DFT results

CaTi2Ir2 intermetallic (I4/mmm, tetragonal) was studied in DFT-HSE06, where its formation energy equals -0.79 eV per atom.
PbWO5 (lead tungsten oxide) (Cm, monoclinic) was studied in r2SCAN+rVV10 (remark: doubtful: it includes the strain energy of another functional's geometry), where its formation energy equals -1.62 eV per atom.
Within PET-OMAD-S (machine-learned potential), SnCd4Se5 (tin cadmium selenide) (I-4, tetragonal) is found to have a formation energy of -0.46 eV per atom.
Al3N2As (P6_3mc, hexagonal) was studied in DFT (LDA), where its formation energy equals -0.94 eV per atom.